First-principles data

SiO2 on Si(110), Si dangling bond (backed by three Si, a centre of the Pb family) near the interface, 0.7 Å into the Si from interface 2, total charge 0, reaction: Si• + H2O → Si-OH + H by hybrid DFT (HSE06) (remark: one path at one site in one model; the bonds that change differ from those named; the released atom ends up bonded, not free; the products have a lower arrangement; not checked against measurements) => energy of the final state relative to the neutral dangling bond alone and H2O in the gas 0.76 eV
In dangling bond (back-bonded to two P and one O) near the Al2O3/In-terminated InP(001) interface, 0.4 Å into the InP from interface 2, the lower cation-terminated (001) face of InP against Al2O3, total charge 0, reaction: In• + H2O → In-OH + H by r²SCAN+rVV10 (remark: one path at one site in one model; the released atom ends up bonded, not free; the products have a lower arrangement; not checked against measurements) => energy of the final state relative to the neutral dangling bond alone and H2O in the gas 0.16 eV
As dangling bond, one As, one Ga and one In backbond, near the Al2O3/In0.5Ga0.5As(001) interface with As-terminated In0.5Ga0.5As, 1.4 Å into the In0.5Ga0.5As from interface 2, the lower As-terminated (001) face of In0.5Ga0.5As against Al2O3, total charge 0, reaction: among the atoms of As• + H2O, a step that breaks O-H and forms As-H by hybrid DFT (HSE06) (remark: one path at one site in one model; not checked against measurements) => energy of the final state relative to the neutral dangling bond alone and H2O in the gas -0.79 eV
near-interface Si dangling-bond defect backed by one N and two C at nitrided SiO2 on 4H-SiC(11-20), 0.6 Å into the 4H-SiC from interface 1, total charge 0, reaction: Si• + H2O → Si-OH + H by DFT (r2SCAN) (remark: one path at one site in one model; an end point may not be fully relaxed; the path dips below its end; not checked against measurements) => energy of the final state relative to the neutral dangling bond alone and H2O in the gas 0.01 eV
a Ga dangling bond (backed by three N) near the interface of Si3N4 on the polar faces of Al0.25Ga0.75N, 0.6 Å into the Al0.25Ga0.75N from interface 1, the metal face, (0001), of Al0.25Ga0.75N against Si3N4, total charge 0, reaction: Ga• + H2O → Ga-OH + H by RPBE (remark: one path at one site in one model; the bonds that change differ from those named; the products have a lower arrangement; not checked against measurements) => energy of the final state relative to the neutral dangling bond alone and H2O in the gas 0.77 eV
unsaturated bond on a Ge atom bonded to three other Ge atoms, close to the interface of GeO2 on Ge(001), 1.5 Å into the Ge from interface 2, total charge 0, reaction: Ge• + H2O → Ge-OH + H by DFT (r2SCAN) (remark: one path at one site in one model; the released atom ends up bonded, not free; an end point may not be fully relaxed; the path dips below its end; not checked against measurements) => energy of the final state relative to the neutral dangling bond alone and H2O in the gas 0.94 eV
silicon dangling bond with two N neighbors and one O neighbor, near the interface between Si(001) and Si4O5N2, 1.9 Å into the amorphous Si4O5N2 from interface 1, total charge 0, reaction: Si• + H2O → Si-OH + H by r²SCAN+rVV10 (remark: one path at one site in one model; an end point may not be fully relaxed; not checked against measurements) => energy of the final state relative to the neutral dangling bond alone and H2O in the gas -0.67 eV
As_2O≡Ga• centre near the interface of Al2O3 on Ga-terminated GaAs(001), 0.5 Å into the GaAs from interface 2, the lower cation-terminated (001) face of GaAs against Al2O3, total charge 0, reaction: Ga• + H2O → Ga-OH + H by hybrid DFT (HSE06) (remark: one path at one site in one model; the released atom ends up bonded, not free; the products have a lower arrangement; not checked against measurements) => energy of the final state relative to the neutral dangling bond alone and H2O in the gas 0.20 eV
Si DB (SiO2≡Si•) near the SiO2/strained Si0.75Ge0.25(110) interface (Si0.75Ge0.25 lattice-matched to Si), 1.4 Å into the amorphous SiO2 from interface 1, total charge 0, reaction: Si• + H2O → Si-OH + H by HISS (remark: one path at one site in one model; the released atom ends up bonded, not free; an end point may not be fully relaxed; not checked against measurements) => energy of the final state relative to the neutral dangling bond alone and H2O in the gas -0.74 eV